We ran DFT-r2SCAN on an excess Pt atom in non-crystalline Ta₄N₅ (relaxation started from the biggest holes in the network, averaged over sites) (remark: not checked against measurements; a learned potential made the glass) and found that its formation energy with μ_Pt = E(bulk Pt) is 0.09 eV.
When the aqueous cleavage of the Ga-O bond of Ga(OH)2(H2O)-OIn(OH)2(H2O) (a cluster model of an oxide of In, Ga, Zn or Sn, such as IGZO or ITO) by F⁻ (pathway with the entering group first bound to the metal, at 1 M etchant with 3 more explicit waters) is calculated with PBE0-D3(BJ)/SMD//B3LYP-D4 (remark: this method missed its lab check; the metal has fewer neighbors than in many solids, so may react far more easily than its film; the metal may hold too few waters; ωB97M-V's barriers on metals are below measured ones; forms with a further bridge, which can be much lower, were left out), the Gibbs free energy barrier at 25 °C (largest rise from the reactants or any preceding minimum) is 32.0 kJ mol⁻¹ and the log10 of the per-bond transition state theory rate in s⁻¹ at 25 °C in 1 M etchant is 7.2.
When CHCHCHCCCHO* + O* -> CCHCHCCCHO* + OH* on Rh (211) is calculated with rev-vdW-DF2 (remark: this method missed its lab check), the E_act vs. separately adsorbed reactants is 1.22 eV.
We ran RPBE ΔSCF on r²SCAN+rVV10 geometries on a surface W atom (bonded to 10 W, and to C of the adsorbate; 0.1 Å above the adsorbate-free surface's top heavy atom) beside intact adsorbed MeCHO on bare W(110) slab (coverage = 0.88/nm2) (remark: its lab check passed, but had no case like this) and found that its W 4f7/2 BE (vs. EF, one-point calibration to experiment) is 31.27 eV and its W 4f7/2 binding energy shift relative to the substrate peak is -0.12 eV.
We ran LAK on r²SCAN geometries on an In atom (bonded to 6 O; 3.73 Å from the defect) at an O vacancy holding one H (charge +1; as H on metal; the missing O was bonded to 4 In; nearest metals In at 2.2 Å, In at 2.2 Å, In at 2.3 Å, In at 2.3 Å and In at 3.4 Å) in a-InGaZnO (In:Ga:Zn = 10:1:1) (remark: such values missed their lab check, which had only other elements; a learned potential made the glass) and found that its ¹¹⁵In quadrupolar coupling constant C_Q is -218 MHz.
We ran transition-state theory on rev-vdW-DF2//r²SCAN+rVV10 on the reaction O-H* + Ru(C6H6)(chd) → O-Ru(C6H6)(chd·H)* (Ru(C6H6)(chd) = (benzene)(1,3-cyclohexadiene)ruthenium) on amorphous MoO3 with 4.1 OH per nm² (a model of molybdenum's native oxide) (1.46 nm² cell, gas at 10 Pa) (remark: this method missed its lab check on sticking probabilities; a lower path may exist; from a constrained structure, not a true saddle; its electronic state is in doubt; one patch of a glass that a learned potential made; the product can fall back, so it assumes a further step that takes 1 s; with estimated vibrations) and found that its log10(r_net / s⁻¹) per site at 150 °C, competing reactions neglected is -4.8, its log10(r_net / s⁻¹) per site at 250 °C, competing reactions neglected is -3.3, its log10(r_net / s⁻¹) per site at 350 °C, competing reactions neglected is -4.2 and its log10(r_net / s⁻¹) per site at 450 °C, competing reactions neglected is -5.7.
When the vacancy-Si pair (V_N–Si_N) in β-silicon nitride (charge -1, spin 1/2, on the N site with 3 Si at a mean 1.74 Å and the N site with 3 Si at a mean 1.74 Å, about C1 symmetry, nucleus: Si with 3 N at 1.75 to 1.77 Å, with the most spin) is calculated with r²SCAN on HSE06 geometries (remark: this charge is never the stable one; the isotropic part lacks core polarization), the Si-29 contact hyperfine constant is -751 MHz and the ²⁹Si anisotropic HFCC A_aniso (A∥ = A_iso + 2A_aniso) is -40.9 MHz.
We ran rev-vdW-DF2 on MoO₂Br₂ adsorbed on the Mo(110) surface precovered with 5.3 × 10^14 H atoms/cm² (simulation cell of 1.12 nm² in the surface plane) (remark: this method missed its lab check on clean surfaces; it may split as it lands) and found that its adsorption energy, with more negative values meaning stronger binding is -5.34 eV and its coverage-induced change in adsorption energy from the clean surface (positive if weaker) is 0.10 eV.
We ran rev-vdW-DF2 on cyclo-C(CH₂CH₃)(O)CHCHCHCH adsorbed on Ir(111) and found that its Bader net charge Q_ads is -0.50 e, its change in work function due to adsorption of one adsorbate per 1.03 nm² is -0.92 eV and its highest unscaled harmonic adsorbate frequency ω_max is 3080 cm^-1.
We ran B2GP-PLYP-D3(BJ)//ωB97X-D3(BJ) on dissociative electron capture by gaseous PFBr₂ to give PBr₂ + F⁻ (remark: not checked against measurements) and found that its thermochemical threshold Eth(0 K) is 1.44 eV.
We ran r²SCAN+rVV10 on the band of the Si-H stretch of SiH2 bonded to C and Si (2 modes per cell) at the reacting site after the step SiH3CH3(g) → SiH2CH3* + H* (at the two atoms of one dimer (bare Si and bare Si)) on (2×1) reconstruction of clean Si(001) (lateral cell size 2.4 nm²) (remark: not checked against measurements; this method's intensities are noisy on Si and Ge, and weak ones by twofold or more; the product may have lower forms) and found that its IR band intensity per simulation cell (electric field along the surface normal) is 16 km/mol.
We ran DFT-r2SCAN on Ca5Au4 (P21/c) (r2SCAN structure, axes c < a < b) and found that its ρ×λ figure of merit (constant mean free path, from the isotropic average of the conductivity tensor) is 25.8 ×10⁻¹⁶ Ω m².
We ran LAK on α-Al₃Y (after r2SCAN structural relaxation) and found that its ballistic-limit conductance per cross-sectional area, current crossing the (0001) plane is 0.565 ×10¹⁵ S/m², its ballistic-limit conductance per cross-sectional area, current crossing the (10-10) plane is 0.316 ×10¹⁵ S/m², its ballistic-limit conductance per cross-sectional area, current crossing the (11-20) plane is 0.325 ×10¹⁵ S/m² and its ballistic-limit conductance per cross-sectional area, current crossing the (10-11) plane is 0.487 ×10¹⁵ S/m².
We ran r²SCAN+rVV10 on a full inhibitor layer of 1,2,4-triazole (bound by triazole → C2H2N3* + ½ H2) on bare Cu(111) (1.48 nm² cell, 5.4 molecules per nm²) (remark: this method missed its lab check on layers' densities and losses) and found that its mean reaction energy per molecule is -0.93 eV and its adsorption reaction energy of the weakest-bound molecule in the layer (negative = exothermic) is -0.59 eV.
When the gas-phase ion-pair formation e⁻ + BH3(OMe2) → BH2(OMe2)⁺ + H⁻ + e⁻ is calculated with PBE0-D3(BJ)//ωB97X-D3(BJ) (remark: not checked against measurements), the thermochemical threshold Eth(0 K) is 8.70 eV.
We ran r²SCAN with half a core hole on an O atom (neighbours Zn at 1.94 Å (which has 4 O), Zn at 1.95 Å (5 O), Zn at 1.97 Å (4 O), In at 2.08 Å (6 O)) in amorphous In-Ga-Zn oxide (In:Ga:Zn = 1:3:6) (defect-free, quenched sample 2, 1 eV broadening, energy scale calibrated to ZnO's measured peak) (remark: not checked against measurements; a learned potential made the glass) and found that its O K-edge absorption intensity at the top of peak 1 of 2 (as a cross section) is 1.05 Mb and its O K-edge XANES peak height (absolute cross section, 2nd of 2 peaks) is 1.24 Mb.
When the C-C pair (C_O–C_O) in baddeleyite (zirconia) (charge +2, on the O site with 3 Zr at 2.05 to 2.16 Å, atom: C with 1 C at 1.25 Å and 3 Zr at 2.38 to 2.72 Å, part of the defect) is calculated with DFT-r2SCAN, the ground-state Bader charge of C is -0.50 e.
We ran LAK on r²SCAN geometries on a Zn atom (bonded to 5 O; to 4 O without the defect; 2.99 Å from the defect) at an O vacancy holding one H (charge +1; as H on metal; the missing O was bonded to 1 In and 2 Zn; nearest metals Zn at 1.8 Å, In at 2.2 Å, Zn at 2.3 Å, In at 2.8 Å and Ga at 3.1 Å) in a-InGaZnO₄ (cooling rate 270 K/ps) (remark: such values missed their lab check; a learned potential made the glass; includes a lasting rearrangement of the glass) and found that its ⁶⁷Zn quadrupole coupling C_Q (eQV_zz/h) is -28.3 MHz.
When the gas-phase reaction HfCl3(NHtBu) → HfCl3(NH2) + Me2C=CH2 is calculated with ωB97M(2)//PBE0-D3(BJ) (remark: not checked against measurements), the single-step barrier height in enthalpy at 298 K is 269.9 kJ mol⁻¹.
When an isolated neutral Co–Nb atom pair (lowest electronic state found, head-on collision, vs. center-of-mass energy) is calculated with scalar-relativistic r²SCAN (remark: not checked against measurements), the minimum internuclear distance at a collision energy of 300 eV is 0.796 Å, the minimum internuclear distance at a collision energy of 1000 eV is 0.597 Å and the minimum internuclear distance at a collision energy of 3000 eV is 0.4172 Å.
When an O atom (bonded to 2 In and 1 Ga; 2.62 Å from the defect) at interstitial H (charge -1; as H on metal; nearest metals In at 1.8 Å, In at 2.2 Å, Ga at 2.6 Å, In at 2.8 Å and In at 3.4 Å) in a-InGaZnO (In:Ga:Zn = 3:1:1) is calculated with DFT-r2SCAN (remark: such values missed their lab check; a learned potential made the glass; usually not the lowest form at this charge; includes a lasting rearrangement of the glass), the ¹⁷O quadrupole coupling constant (C_Q) is 5.49 MHz and the EFG asymmetry parameter η is 0.43.
We ran r²SCAN+rVV10 on a C atom (bonded to H and 2 N, and to Ru of the surface) of intact adsorbed imidazole on bare Ru(0001) slab (coverage = 0.99/nm2) and found that its bond distance R(C–H) is 1.09 Å, its smallest bonded C–N distance is 1.37 Å, its maximum C–N bond length is 1.44 Å, its C(adsorbate)-Ru(surface) bond distance is 2.25 Å and its Δz above the uppermost heavy atom of the adsorbate-free surface is 2.0 Å.
When an excess Mo atom in non-crystalline Ti₄₂Si₈N₅₀ (relaxation started from the biggest holes in the network, averaged over sites) is calculated with RPBE on r²SCAN geometries (remark: the same calculation in r2SCAN missed its lab check; a learned potential made the glass; other atoms move most in some hops; single hops understate the barrier to diffusion), the lowest hopping barrier (single jump) is 1.40 eV and the solution energy at the transition state of the lowest-barrier hop (bulk Mo reference) is 2.34 eV.
We ran DFT-r2SCAN on an unsupported 1.42-nm-thick nanosheet with (111) faces, made of scandium trialuminide (Al₃Sc) (#221) (6 monolayers, 300 K, transport along [10-1]) (remark: not checked against measurements) and found that its ballistic electrical conductance per unit transverse length is 6.59 G₀/nm, its Sharvin conductance per unit area is 0.361 ×10¹⁵ S/m², its per-area ballistic conductance ratio (G/A)/(G/A)_bulk is 0.631 and its fraction of bulk conductivity at the same constant scattering time is 0.370.
We ran HSE06 at r²SCAN's lattice on the H-F pair (Hᵢ–F_O) in baddeleyite-type hafnium oxide (charge 0, at a 3-fold site of O, C1 symmetry, local vibrational mode: the 3rd highest of 3) and found that its harmonic frequency ω is 1002 cm^-1.
We ran DFT-r2SCAN on Mo diffusion via vacancies in tantalum hemicarbide (Ta₂C) (#164) (Ta-site substitutional–vacancy pair, vacancy also on the Ta site) and found that its magnetic moment of Mo in the lowest-energy state is 0.0 Bohr magnetons, its relaxation volume Ω_rel of the lowest-energy state is -4.3 Å^3 and its shortest Mo-C distance in the lowest-energy state is 2.12 Å.
We ran dielectric-dependent range-separated hybrid r²SCAN on Mo-substitutional Pd in freestanding ML 2H-MoTe₂ (remark: such values missed their lab check) and found that its (2+/+) level relative to the valence band maximum is -0.05 eV, its (2+/+) level's depth below the conduction band minimum is 1.95 eV, its (+2/+1) charge transition level relative to the vacuum level is -5.45 eV, its (+/0) level relative to the valence band maximum is 0.58 eV, its (+/0) level's depth below the conduction band minimum is 1.32 eV and its (+1/0) charge transition level relative to the vacuum level is -4.82 eV.
When one Pt atom on free-standing monolayer 1H-MoS2 with O in place of one S of the upper face (at the transition state for passing through) is calculated with r²SCAN+rVV10, the z (mid-plane of the sheet = 0) is 0.18 Å, the Bader effective charge of Pt, positive for electron loss is 0.04 e, the Hirshfeld atomic spin moment, Pt is 0.20 Bohr magnetons, the total magnetization is 0 Bohr magnetons, the minimum Pt–O distance is 2.08 Å and the minimum Pt–S distance is 2.29 Å.
When polar orthorhombic (Pca21) HfO₂ with Ba on 3.12% of the cation sites and compensating vacancies on 1.56% of the O sites ((111) film, +2% biaxial strain, one Hf₃₁BaO₆₃ SQS) is calculated with DFT-PBEsol (remark: not checked against measurements), the mean strain-clamped static permittivity, electronic plus ionic is 25.1, the ε⊥ (static, normal to the film plane, fixed strain) is 23.1, the average ion-clamped dielectric constant ε∞ is 5.10, the εaa(0) at fixed strain, a being the long axis is 22.0, the b-axis static k value at fixed strain is 27.0 and the polar-axis (c) static dielectric constant, strain-clamped is 26.3.
When gaseous AlH2F (name: fluorodihydridoaluminium) is calculated with r²SCAN-D4//ωB97X-D3(BJ) (remark: this method's mean absolute error is over its lab check's limit), the vertical ionization energy is 11.27 eV.
When MoCl5 adsorbed on a full inhibitor layer of acetic acid (bound by AcOH + OH* → C2H3O2* + H2O; 3.9 per nm²) on a-Ta₂O₅ slab with 4.7 surface OH per nm² (surface cell area 1.27 nm², p = 10 Pa) is calculated with transition-state theory on HSE06-D3(BJ)//r²SCAN+rVV10 (remark: not checked against measurements; one patch of a glass that a learned potential made; the slab has a lower form; with estimated vibrations), the log₁₀ of the equilibrium fractional surface coverage of the undissociated molecule at 400 °C, reactions excluded is -2.4.
When monoclinic (P21/c) HfO2 with Ca on 6.25% of the cation sites and compensating vacancies on 3.12% of the O sites (clamped to the polar phase's (111) plane at +2% biaxial strain, in its own lowest orientation, one quasi-random Hf30Ca2O62 cell) is calculated with r²SCAN+rVV10, the average Bader charge per Ca atom is 1.57 e, the average Bader charge per Hf atom is 2.71 e and the average Bader charge per O atom is -1.36 e.